Computed values

| Crystal | Space group | Case | Theory | Remark | Result | measured |
|---|---|---|---|---|---|---|
| RbAgHgTe2 | I-4m2 | - | DFT (r2SCAN) | - | formation energy -0.53 eV per atom | - |
| Cu4As6N12O | I-43m | - | DFT (r2SCAN) | - | net magnetic moment 0.17 μB per atom | - |
| Mg4Nb2S9 | P6_3/m | - | GW (G0W0@r2SCAN) | - | theoretical smallest direct gap 2.741 eV | - |
| SrRu2O6 | P-31m | - | SOGGA11 | - | volume 14.6 Å³ per atom | - |
| C10H10CuN2S8 | P-1 | - | TASK | - | density of states within about 0.4 eV of the Fermi level 0.152 states/eV per atom | - |
| ZrFe2Sn | Fm-3m | in the unit cell of ZrRu2Sn | SCAN | - | density of states within about 0.2 eV of the Fermi level 1.327 states/eV per atom; mean Fermi velocity 1.607 10⁵ m/s; spin polarisation near the Fermi level -82.68 %; largest spin moment on one atom 2.628 μB | - |
| BaSrCrNbO6 | F-43m | spins antiparallel between neighbouring (111) planes | DFT (r2SCAN) | - | density 6.099 g/cm³; mean distance to the nearest neighbour 2.157 Å | - |
| MoPd3 | P6_3/mmc | - | vdW-DF-cx | - | density of states within about 0.2 eV of the Fermi level 0.901 states/eV per atom | - |
| hcp cobalt metal | P6_3/mmc | [1-100] axis strained by -2.4%, remaining dimensions unchanged | HISS | - | theoretical band gap 0.00 eV | unstrained Co (P63/mmc): band gap = 0 eV (a metal, no gap) |
| Rb3RhO4 | I4/mmm | - | optB88-vdW | - | net magnetic moment 0.25 μB per atom | - |
| cyclohexaselenium (elemental selenium) | - | - | rSCAN | doubtful | hole mass (harmonic mean over directions) 1.259 m_e | Se (trigonal, P3121): hole mass = 1.4 m_e (density-of-states) |
| BaPdBiO6 | P312 | - | SevenNet-0 (machine-learned potential) | - | bulk modulus 78 GPa | - |
| RuTi3Al4 | P4/mmm | on the lattice of RuCu3Al4 | DFT (r2SCAN) | - | density of states within about 0.2 eV of the Fermi level 0.721 states/eV per atom; elastic constant C11 382.0 GPa; elastic constant C12 103.8 GPa; elastic constant C13 264.1 GPa; elastic constant C33 249.0 GPa; elastic constant C44 152.2 GPa | - |
| Cd3Zn3S4Se2 | C2/m | - | MACE-MPA-0+D3(BJ) (machine-learned potential) | - | lowest optical phonon at the zone centre (negative if imaginary) 41.25 cm⁻¹ | - |
| cinnabar (mercury(II) sulfide) | - | - | TPSS | - | theoretical smallest direct gap 1.785 eV | band gap = 2.1 eV (cinnabar (alpha), direct) |
| palmierite-type Ba3Nb2O8 | R-3m | - | DFT-PBEsol | - | mean electron effective mass 0.43 electron masses | - |
| Hg2BeSTe2 | I-4m2 | - | DFT (r2SCAN) | - | elastic constant C33 73.39 GPa; elastic constant C44 25.35 GPa; Poisson's ratio (Hill average) 0.330; longitudinal speed of sound in a polycrystal 3.349 km/s; transverse speed of sound in a polycrystal 1.687 km/s; elastic Debye temperature 185.8 K | - |
| Ta4Co | I4/m | - | DFT (r2SCAN) | - | net magnetic moment 0.25 μB per atom | - |
| Mn2Hf2CSi2 | I4/mmm | spins antiparallel between neighbouring (001) planes | DFT-PBEsol | - | lattice constant a 3.747 Å; lattice constant c 13.28 Å; density 9.530 g/cm³; mean distance to the nearest neighbour 2.164 Å | - |
| V5Ru4Co | P4/mmm | - | DFT (r2SCAN) | - | reflectance at 589 nm 57.77 %; refractive index at 589 nm 4.558; extinction coefficient at 589 nm 3.505; refractive index at 193 nm 0.821; extinction coefficient at 193 nm 2.767 | - |
| AuCuO | P2_1/m | (100) in-plane biaxial strain of +0.5% | DFT (r2SCAN) | - | volume 15.1 Å³ per atom | - |
| Ti3Re8Al | P3m1 | (0001) in-plane biaxial strain of -3% | DFT-PBEsol | - | volume 15.3 Å³ per atom | - |
| ScBi2AlGaN5 | Cm | - | hybrid DFT (HSE06) | - | theoretical band gap 0.47 eV | - |
| InLaAu2Zn2 | C2/m | - | DFT-PBEsol | doubtful: it relaxed to a cell whose proportions differ from the given one's by over 8% | bulk modulus 89 GPa | - |